DFT results

## LaYBC2 [I4mm, tetragonal]
PBEsol results
volume: 15.4 Å^3/atom